First-principles data

cleavage of adsorbed SiBrCl3 into adsorbed SiCl3 and one Br adatom on the Si-terminated (021) face of TiSi2 in the C49 structure (lattice constants ordered a < c < b); rev-vdW-DF2 (remark: the saddle is mainly another motion than the bond's breaking); silicon-bromine distance in the activated complex (bond being broken) 2.25 Å; ν_imag of the transition state (magnitude, slab frozen) 99 cm-1; net charge on the adsorbate at the saddle point (Bader partitioning) -0.25 e; zero-point vibrational energy correction to the forward reaction barrier -0.02 eV
SiBr_ads → Br_ads + Si_ads on the (110) surface of molybdenum; rev-vdW-DF2 (remark: the saddle is mainly another motion than the bond's breaking); silicon-bromine distance in the activated complex (bond being broken) 2.32 Å; ν_imag of the transition state (magnitude, slab frozen) 43 cm-1; net charge on the adsorbate at the saddle point (Bader partitioning) -0.43 e; zero-point vibrational energy correction to the forward reaction barrier -0.01 eV
SiBr3I* → SiBr2I* + Br* on the Si-terminated Mo3Si(110) surface; rev-vdW-DF2 (remark: DFT didn't follow the whole path); silicon-bromine distance in the activated complex (bond being broken) 2.32 Å; ν_imag of the transition state (magnitude, slab frozen) 34 cm-1; net charge on the adsorbate at the saddle point (Bader partitioning) -0.21 e; zero-point vibrational energy correction to the forward reaction barrier -0.01 eV
SiBr2Cl* → SiBrCl* + Br* on the Si-terminated TaSi2(10-12) surface; rev-vdW-DF2; silicon-bromine distance in the activated complex (bond being broken) 3.14 Å; ν_imag of the transition state (magnitude, slab frozen) 54 cm-1; net charge on the adsorbate at the saddle point (Bader partitioning) -0.65 e; zero-point vibrational energy correction to the forward reaction barrier -0.01 eV
SiBr2CH3(a) → SiBrCH3(a) + Br(a) on the Si-terminated (112) face of the tetragonal polymorph of MoSi2; rev-vdW-DF2; silicon-bromine distance in the activated complex (bond being broken) 2.63 Å; ν_imag of the transition state (magnitude, slab frozen) 27 cm-1; net charge on the adsorbate at the saddle point (Bader partitioning) -0.35 e; zero-point vibrational energy correction to the forward reaction barrier -0.02 eV